Calculated properties

According to r2SCAN+rVV10 shifted to the HSE06 gap, Cs2CdSnI6 in Fm-3m has a direct absorption at 589 nm of 21 per μm and an efficiency of an ideal solar cell 0.5 μm thick by direct absorption of 10.4 %.
At the r2SCAN+U+rVV10 shifted to the HSE06 gap level, Cs2TlVBr6 in Fm-3m shows a direct absorption at 589 nm of 0.00 per μm and an efficiency of an ideal solar cell 0.5 μm thick by direct absorption of 6.2 %.
At the r2SCAN+rVV10 shifted to the HSE06 gap level, Fr2KTlBr6 in Fm-3m shows a direct absorption at 589 nm of 0.00 per μm and an efficiency of an ideal solar cell 0.5 μm thick by direct absorption of 5.2 %.
At the r2SCAN+rVV10 shifted to the HSE06 gap level, Rb2LiAmBr6 in Fm-3m shows a direct absorption at 589 nm of 0.00 per μm and an efficiency of an ideal solar cell 0.5 μm thick by direct absorption of 7.9 %.
According to r2SCAN shifted to the HSE06 gap, Pr2Ru2O7 pyrochlore has a direct absorption at 589 nm of 19 per μm and an efficiency of an ideal solar cell 0.5 μm thick by direct absorption of 24.7 %.
According to r2SCAN shifted to the HSE06 gap + spin-orbit coupling, ReTeS in F-43m has a direct absorption at 589 nm of 28 per μm and an efficiency of an ideal solar cell 0.5 μm thick by direct absorption of 8.7 %.
At the r2SCAN+U shifted to the HSE06 gap level, spinel CoRh2O4 shows a direct absorption at 589 nm of 0.00 per μm and an efficiency of an ideal solar cell 0.5 μm thick by direct absorption of 7.9 %.
At the r2SCAN+U+rVV10 shifted to the HSE06 gap level, Cs2LiFeBr6 in Fm-3m shows a direct absorption at 589 nm of 0.00 per μm and an efficiency of an ideal solar cell 0.5 μm thick by direct absorption of 11.2 %.